Computed values

| Compound | Symmetry | Case | Functional | Remark | Result |
|---|---|---|---|---|---|
| w-ZnO:Mg with Mg at 58.3% of cation sites | - | stress-free, one quasi-random Mg28Zn20O48 cell, uniform polarization reversal through the layered hexagonal structure | r2SCAN meta-GGA | not checked against measurements | switching barrier 29.2 meV per formula unit; energy of the reversed state relative to the start, with the dopants left in place -0.1 meV per formula unit |
| non-crystalline SiO<sub>2</sub> with 4.1 surface OH groups per square nanometer | - | reaction O-H* + Si2H6 → O-SiH2(SiH3)* + H2, 1.45 nm² cell | rev-vdW-DF2//r2SCAN+rVV10 | not checked against measurements; one patch of a glass that a learned potential made; the slab has a lower form | reaction energy (from the separated reactants to the adsorbed products) -1.03 eV; reaction energy (from the separated reactants to the separated products) -0.98 eV; desorption energy of the gaseous product 0.04 eV |
| zinc blende ZnO | - | stress-free | r2SCAN+rVV10 | - | effective coordination number of Zn 4.0; mean bond length of Zn 1.966 Å; effective coordination number of O 4.0; mean bond length of O 1.966 Å |
| aqueous reaction SiF(NH2)2(N(SiH3)2) + H3PO4 → SiF(NH2)2(OP(O)(OH)2) + SiH3(NHSiH3) | - | undissociated molecules at 1 mol/L in pure water, no explicit solvent | ωB97M-V/C-PCM//B3LYP-D4 | checked against only a few measurements | Gibbs energy of reaction at 25 °C -34.2 kJ/mol |
| splitting of Ti(NH<sub>3</sub>)Cl* into TiCl* + NH<sub>3</sub>* on the mixed nitrogen/titanium-terminated TiN(100) surface | - | - | harmonic transition-state theory on optB88-vdW//rev-vdW-DF2 | the same calculation in rev-vdW-DF2 missed its lab check on barriers | log10 of the forward rate constant in s⁻¹ (200 °C) 6.8; log10 of the forward rate constant in s⁻¹ (300 °C) 7.8; log10 of the forward rate constant in s⁻¹ (400 °C) 8.6; log10 of the backward rate constant in s⁻¹ (300 °C, per site at unit coverages) 10.7 |
| the gas-phase reaction TaH5 + HF → TaH4F + H2 | - | - | PBE0-D3(BJ) | - | magnitude of the transition state's imaginary frequency 398 cm-1; F-H distance in the transition state (breaking bond) 1.051 Å; Ta-H distance in the transition state (breaking bond) 1.844 Å; H-H distance in the transition state (forming bond) 1.175 Å; Ta-F distance in the transition state (forming bond) 2.222 Å |
| BH<sub>2</sub>N(C(CH<sub>3</sub>)(NCH<sub>3</sub>))(CH<sub>3</sub>)* → BHN(C(CH<sub>3</sub>)(NCH<sub>3</sub>))(CH<sub>3</sub>)* + H* on the Rh(111) surface | - | - | r2SCAN+rVV10//rev-vdW-DF2 | not checked against measurements; the slab's lower magnetic state isn't used | reaction energy (each species adsorbed separately) -0.24 eV |
| t-ZrO<sub>2</sub> (100) slab in vacuum (P42/nmc, 8 cation layers) | - | indexed on a 3.6 × 3.6 × 5.2 Å cell, at +1.5% biaxial strain, bare | r2SCAN+rVV10 | not checked against measurements; it may have no barrier to the lower form; only metastable | surface energy (mean of both faces, relative to the equally strained crystal) 1.93 J/m2; energy relative to the bulk monoclinic (P21/c) phase without strain 654.5 meV per cation; energy above the lowest structure found for this film 108 meV per cation; magnitude of the difference between its faces' vacuum levels 0.00 eV |
| the Si adatom on Hf/Si-terminated FeB-type HfSi(001) | - | ideal cut, lowest-energy termination | r2SCAN meta-GGA | this method missed its lab check on pure metals' adatoms; this ideal face wouldn't be stable in equilibrium | migration barrier (along [010]) 1.38 eV |
| cobalt silicide CoSi<sub>2</sub> | Fm-3m | random distribution of interstitial hydrogen, 12.1 per 100 lattice sites, atoms at rest, averaged over directions | r2SCAN + Kubo-Greenwood on PBEsol geometries | not checked against measurements; not fully relaxed | residual resistivity 16.0 μΩ cm; residual resistivity per defect concentration 1.3 μΩ cm per % of sites |
| W2N | I41/amd | randomly placed N vacancies, 12.0 per 100 lattice sites, or 36% of the N sites | LDA on PBEsol geometries | - | density of states at the Fermi level 0.54 states/(eV atom) |
| hydroxylated MgO(111), with 13.1 bridging OH per nm², after replacing 13.1 OH per nm² by Cl | - | removal of one surface atom as MgCl2(g), 0.92 nm² cell | HSE06//r2SCAN+rVV10 | not checked against measurements; a rebuilt layer, which a real surface needn't reach; an upper bound | removal energy (at the easiest site found, with any ligands taken from the surface) 2.51 eV |